With DFT (LDA), we obtain for a two-dimensional crystal of Na2H6PtO6 (space group P-3, no. 147) (2 layers) an ionization energy of 4.9 eV.